With rev-vdW-DF2, we obtain for the COOH adsorbate on Rh(111) with an existing adlayer of 1.9 C5H4Me per nm² (cell cross-section 1.57 nm^2) a shortest interfacial O–Rh bond, adsorbate O to surface Rh of 2.22 Å, a shortest interfacial C–Rh bond, adsorbate C to surface Rh of 1.96 Å, a length of the longest O-C bond within the adsorbed species of 1.35 Å and an O-H bond length of the adsorbed species of 0.98 Å.